DFT results

FeMo₄Ta₅ (space group P4/mmm, #123), dilute solid solution of calcium by DFT (r2SCAN) → solution energy of Ca 3.12 eV, E_sol(Ca) at the solubility limit 3.12 eV, Ca solute misfit volume ΔV 5.7 Å3
Hf₄N₅Sc (space group R3̄m, #166), dilute solid solution of calcium by DFT (r2SCAN) → solution energy of Ca -1.85 eV, E_sol(Ca) at the solubility limit -0.11 eV, Ca solute misfit volume ΔV 3.4 Å3
tetragonal diplatinum silicide, dilute solid solution of calcium by DFT (r2SCAN) → solution energy of Ca -0.05 eV, E_sol(Ca) at the solubility limit 2.64 eV, Ca solute misfit volume ΔV 14.5 Å3, binding energy of the calcium–vacancy complex -0.14 eV
N₉ScTi₉ (space group P1̄, #2), dilute solid solution of calcium by DFT (r2SCAN) → solution energy of Ca 1.06 eV, E_sol(Ca) at the solubility limit 1.06 eV, Ca solute misfit volume ΔV 3.9 Å3